With PBE0-D3(BJ)//ωB97X-D3(BJ), we obtain for H atom loss from gaseous MoHCl3 to form MoCl3 (remark: not checked against measurements) a dissociation energy at 0 K of 2.31 eV.

With B3LYP-D4/C-PCM with 12 explicit outer waters, we obtain for [Fe(S2O3)(H2O)5]⁺ dissolved in water (octahedral, sextet, ligand bound by 1 S; ligand, in any protonation state: thiosulfate) an average Fe–S bond distance to the ligand of 2.378 Å, a mean Fe–O(H2O) bond length of 2.080 Å, a total number of HBs donated to the outer solvating waters of 7 and a H-bond count with outer waters (solute as acceptor) of 4.